{"compound": "Cu3ScS3", "space_group": "R-3", "method": "r²SCAN", "B_0 [GPa]": 89}
{"compound": "IrCdNa₂Cl₈", "space_group": "P2/m, #10", "method": "HSE06", "theoretical E_g (direct) [eV]": 1.28}
{"compound": "SnAl₂SrSi", "space_group": "P3m1, #156", "method": "r²SCAN", "orbital-resolved DOS at E_F for Sr 4d (eV⁻¹ per Sr atom)": 0.15, "orbital-resolved DOS at E_F for Al 3p (eV⁻¹ per Al atom)": 0.079, "orbital-resolved DOS at E_F for Sn 5s (eV⁻¹ per Sn atom)": 0.013, "orbital-resolved DOS at E_F for Sn 5p (eV⁻¹ per Sn atom)": 0.17, "orbital-resolved DOS at E_F for Si 3p (eV⁻¹ per Si atom)": 0.097}
{"compound": "AlZn₂Pt₂PdZr₃", "space_group": "Amm2, #38", "method": "r²SCAN", "average volume per atom [Å³ per atom]": 17.4}
{"compound": "InMnNi₂", "space_group": "I4/mmm, #139", "method": "r²SCAN", "mean atoms-in-molecules (AIM) charge on Ni [e]": -0.45, "mean atoms-in-molecules (AIM) charge on Mn [e]": 0.62, "mean atoms-in-molecules (AIM) charge on In [e]": 0.28}
{"compound": "cobaltous thiocyanate", "space_group": "C2/m, #12", "method": "r2SCAN+rVV10", "EFG tensor eigenvalue V_zz for N [×10²¹ V/m²]": -3.34, "EFG asymmetry parameter η at the N site": 0.12, "N NQCC (absolute value) [MHz]": 1.65, "highest nuclear quadrupole resonance frequency of nitrogen [MHz]": 1.29, "EFG tensor eigenvalue V_zz for S [×10²¹ V/m²]": 20.7, "EFG asymmetry parameter η at the S site": 0.03}
{"compound": "ZnMgO₂", "space_group": "R3̄m, #166", "method": "r²SCAN", "ab-plane hole mass [m_e]": 2.0, "hole effective mass along c [m_e]": 2.6}
{"compound": "vacancy-ordered double perovskite rubidium hexachloropalladate(IV)", "space_group": "Fm3̄m, #225", "method": "r2SCAN+SOC", "spin-orbit split-off energy [eV]": 0.068, "spin-splitting energy ΔE (VB) [meV]": 0.00, "valence-band linear Rashba/Dresselhaus spin-splitting coefficient [eV Å]": 0.00, "conduction-band spin splitting [meV]": 0.00, "coefficient α of the linear-in-k spin splitting in the conduction band [eV Å]": 0.00}
{"compound": "CaAu3Sb2", "space_group": "Immm", "method": "r²SCAN", "theoretical electronic band gap [eV]": 0.00}
{"compound": "Fe₃W", "space_group": "Immm, #71", "method": "r²SCAN", "Re(ε) at 633 nm": 4.7, "imaginary part of the relative permittivity at 633 nm": 29}
{"compound": "WMnMg₂O₆", "space_group": "P2₁/c, #14", "method": "r2SCAN+U", "manganese 3d occupation number per atom": 5.1, "occupied Mn 3d band center relative to the valence band maximum [eV]": -2.72, "tungsten 5d occupation number per atom": 3.0, "occupied W 5d band center relative to the valence band maximum [eV]": -5.87, "oxygen 2p occupation number per atom": 5.1, "occupied O 2p band center relative to the valence band maximum [eV]": -3.94}
{"compound": "Co₆Zr₂C", "space_group": "Fm3̄m, #225", "method": "r²SCAN", "nearest-neighbour Co–C distance [angstrom]": 1.90, "nearest-neighbour Zr–Co distance [angstrom]": 2.64}
{"compound": "α-zirconium monosilicide", "space_group": "Pnma, #62", "method": "r²SCAN", "Si–Si nearest-neighbor distance [angstrom]": 2.47, "nearest-neighbour Zr–Si distance [angstrom]": 2.74}
{"compound": "C₁₃H₁₂AgN₃O₃", "space_group": "P1̄, #2", "method": "r2SCAN+rVV10", "energy above the hull (EAH) [meV per atom]": 218, "cohesive energy per atom [eV per atom]": 5.02, "calculated density [g/cc]": 2.00}
{"compound": "ScBeNaTe₃", "space_group": "Cmcm, #63", "method": "r2SCAN shifted to the HSE06 gap+SOC", "zero-frequency electronic refractive index": 2.81, "electronic dielectric constant": 7.89, "refractive index at 589 nm": 3.27, "birefringence in the long-wavelength limit": 0.312, "optical anisotropy Δn (589 nm)": 0.627, "optical absorption edge at 1 μm⁻¹ (direct transitions only) [eV]": 1.45}
{"compound": "C16H20N2O6", "space_group": "P-1", "method": "r2SCAN+rVV10", "m_e* at 12° from [11̄0] [m_e]": 2.5, "m_e* at 22° from [101] [m_e]": 14}